DFT results

α-Al2O3 (R-3c, no. 167), vacancy on the aluminum sublattice complexed with a substitutional lanthanum impurity at the aluminum site (V_Al–La_Al) by PBE0 (remark: La_Al–v_Al(0) can rearrange into a lower defect; the host may rearrange around La_Al–v_Al(0); La_Al–v_Al can rearrange into a lower defect) -> transition level above valence band (0/-1) 2.44 eV
(110) Y5Rh4Ir surface (P4/mmm, no. 123), outermost layer Y5Rh4Ir, subsurface Y5Rh4Ir by r²SCAN -> surface energy 1.4 J/m2
(100) NaH2AsO4·H2O surface (P2_1/m, no. 11), outermost layer a half layer of Na, subsurface 2 O by r²SCAN+rVV10 -> outer atoms move out from slab middle (Na) -0.52 Å
(101) Cu2BeGeS4 surface (I-42m, no. 121), outermost layer a half layer of Be, subsurface S, from the bulk band edges by HSE06 -> ionization energy 6.2 eV
(001) IrP2 surface (P2_1/c, no. 14), outermost layer P, subsurface P and Ir, from the bulk band edges by HSE06 -> electron affinity 4.4 eV
LaAlO3 (Cmcm), La vacancy, site 4a at 0 0 0 by r²SCAN with HSE06 band edges -> unpaired electrons (charge -2) 1, unpaired electrons (charge -3) 0.00
(111) Ir2MnGa surface (Fm-3m, no. 225), outermost layer Ga, subsurface Ir by r²SCAN -> work function 4.8 eV
Cd3Se2S (Cc, no. 9), sulfur self-interstitial (S_i) by r²SCAN+rVV10 with HSE06 band edges -> zero phonon line (electron capture at charge +1) 1.29 eV, relaxation energy (electron capture at charge +1) 0.29 eV, mean phonon energy (electron capture at charge +1) 25 meV, lower bound on the Huang Rhys factor (electron capture at charge +1) 11.6, classical barrier to nonradiative capture (electron capture at charge +1) 0.84 eV, emission peak if radiative (electron capture at charge +1) 1.00 eV
Tl6SCl4 (P4/mnc), (100) surface, ending in half a plane of Tl2S over Tl by r²SCAN+rVV10 -> calculated gap at face 1.77 eV
(0001) KScO2 surface (R-3m, no. 166), outermost layer a half layer of K, subsurface O by r²SCAN (remark: The ionisation energy lies outside the usual range, so it may be wrong; The electron affinity lies outside the usual range, so it may be wrong) -> surface energy 0.9 J/m2
Cd4Se3S (Pmn2_1, no. 31), sulfur self-interstitial (S_i) by r²SCAN+rVV10 with HSE06 band edges -> unpaired electrons (charge +1) 1, unpaired electrons (charge 0) 0.00
Be2PN3 (Cmc2_1, no. 36), interchange of one N atom and one P atom, charge: 0 by r²SCAN -> energy to exchange two nearby atoms 9.86 eV